Calculated properties

orthorhombic Hf₂TiNi₄Ge₄ in Immm, no. 71 / DFT (r2SCAN) / unscreened plasma energy of free electrons: 2.02 eV / least unscreened plasma energy over polarisations: 1.37 eV / lowest plasmon: 18.36 eV / sunlight absorbed by an opaque piece: 48 % / daylight through a 10 nm film: 25 % / width of hyperbolic range: 0.00 eV
tetragonal Ba₂BiHfO₆ in I4/m, no. 87 / DFT (r2SCAN) / unscreened plasma energy of free electrons: 2.58 eV / least unscreened plasma energy over polarisations: 2.49 eV / lowest plasmon: 1.21 eV / interband onset: 2.07 eV / width of clear window above plasmon: 0.86 eV / sunlight absorbed by an opaque piece: 77 %
MgSn4 in P21/c / DFT (r2SCAN) / unscreened plasma energy of free electrons: 4.53 eV / least unscreened plasma energy over polarisations: 3.13 eV / lowest plasmon: 13.06 eV / plasmonic quality −ε1/ε2 at 633 nm: 0.27 / sunlight absorbed by an opaque piece: 31 % / daylight through a 10 nm film: 16 %
orthorhombic La₅IrIn₂ in Pbam, no. 55 / DFT (r2SCAN) / unscreened plasma energy of free electrons: 2.04 eV / least unscreened plasma energy over polarisations: 1.98 eV / lowest plasmon: 11.65 eV / plasmonic quality −ε1/ε2 at 633 nm: 0.17 / sunlight absorbed by an opaque piece: 44 % / daylight through a 10 nm film: 31 %